Task: estimate the r²SCAN result for the Ti site occupied by Al in a stack of amorphous ZrO₂ between two TiN(001) contacts with an extra 5.2 O per nm² (electrode termination layer at interface 1, bonded to 5 N and 1 O atoms, sheet density 8.6×10¹³/cm²) (remark: one site in one model).
Answer: d_min of the Al atom (bond to O) 1.790 Å and Bader charge of the Al atom 2.54 e

Q: What does PBE0-D3(BJ) on r2SCAN+rVV10 geometries give for the reaction Si-O + NH3 → Si-NH2 + H-O of one molecule with one Si-O bond in densified non-crystalline SiO₂ (at a typical Si–O–Si linkage of 148°, breaking bond 1.61 Å, target Si bonded to 4 O, leaving O to 2 Si) (remark: barely checked against measurements; the glass is a bond-switching model; probably about 0.2 eV too low, to judge by coupled cluster on molecules; a higher saddle may lie on the way)?
A: The reaction barrier measured from the free molecule and the empty glass is 2.42 eV and the reaction barrier measured from the molecule's most stable state beside the bond is 2.53 eV.